DFT results

compound  system  method  remark  result
interstitial O near the interface of Al2O3 on cation-terminated In0.5Ga0.5As(001)  0.7 Å into the In0.5Ga0.5As from interface 2, the lower cation-terminated (001) face of In0.5Ga0.5As against Al2O3, bonded to 1 Al + 1 Ga + 1 In at charge 0, bonded to 1 Al + 1 Ga at charge -2  r²SCAN  one site in one model; one charge is only metastable; the defect moves or rebonds away from this site; not converged with the cell's size; the same calculation in HSE06 missed its lab check  thermodynamic charge-state transition energy (0/-2) from the valence band top of In₀.₅Ga₀.₅As 0.49 eV
Ga-vacancy defect near the interface of a pseudomorphically strained In₀.₅Ga₀.₅As epilayer on InP(001)  8.1 Å into the In0.5Ga0.5As from interface 1, at a site bonded to 4 As  HSE  one site in one model; a metastable level; a broken-symmetry spin state; this method missed its lab check  thermodynamic charge-state transition energy (-1/-2) from the valence band top of In₀.₅Ga₀.₅As 0.21 eV; (-1/-2) charge transition level below the CBM of In₀.₅Ga₀.₅As 0.31 eV; thermodynamic charge-state transition energy (-1/-2) from the valence band top of InP 0.67 eV; (-1/-2) charge transition level below the CBM of InP 0.65 eV